Q: What does rVV10 give for a substitutional vanadium impurity at the W site (site 1 of 4) in monoclinic ordered WSe1.25Te0.75 (Cm, monoclinic) (sublattice concentration 1/8)?
A: The calculated widest gap near the Fermi level is 0.600 eV and the calculated gap between filled and empty levels is 0.000 eV.

Q: What does LDA give for tetragonal nickel(II) sulfide (NiS) (P4_2/mmc, tetragonal) (remark: doubtful: it includes the strain energy of another functional's geometry)?
A: The energy of formation is -0.45 eV/atom.
Experiment gives NiS (millerite, R3m) a formation enthalpy of -82 kJ/mol, or -0.425 eV/atom (298.15 K).

Task: estimate the revTPSS result for an orthorhombic TiNiGe(100) slab (Pnma, orthorhombic) (12.2 Å thick film) (remark: doubtful: it includes the strain energy of another functional's geometry).
Answer: surface energy 2.82 J/m2

Q: What does r²SCAN+D4 give for Tl3Al2GaSe5Te (Cm)?
A: The calculated band gap is 1.02 eV.